Calculations on a C atom (in C7H5CoO2; bonded to O and Co, and to Si of the surface) of reacted CoCp(CO)2 (inserted into a surface Si-Si bond) on Si(100)-(2×1), with one F on each dimer atom (coverage 0.85 per nm²) with HSE06 ΔSCF on r2SCAN+rVV10 geometries (remark: its lab check passed, but had no case like this; other products may be lower) yield a C 1s core ionization energy (relative to the vacuum level of the surface with no adsorbate, calibrated using one experimental peak) of 290.78 eV. Calculations on a surface Mo atom (bonded to O and 10 Mo, and to O of the adsorbate; 1.1 Å below the adsorbate-free surface's top heavy atom) beside the adsorbed product of the step MeOH → OMe* + H* (MeOH dissociates at a bond to H) on p(2×1)-O/Mo(110) (0.5 ML, threefold hollow) (coverage 0.89 per nm²) with r2SCAN+rVV10 (remark: the product may have lower forms) yield an interatomic distance between bonded Mo and O atoms of 2.05 Å, a d_min(Mo–Mo) of 2.61 Å, a largest bonded Mo–Mo distance of 3.15 Å and an interatomic distance of the Mo-O bond (substrate to adsorbate) of 2.08 Å.